First-principles data

Task: estimate the GGA-PBEsol result for Y3Cu2Au in P4/mmm, no. 123.
Answer: DOS within ~0.4 eV of EF 0.708 states/eV per atom, polycrystalline Young's modulus (Hill) 93.16 GPa, single-crystal elastic constant C11 122.7 GPa, single-crystal elastic constant C12 63.04 GPa, single-crystal elastic constant C13 62.83 GPa and single-crystal elastic constant C33 129.5 GPa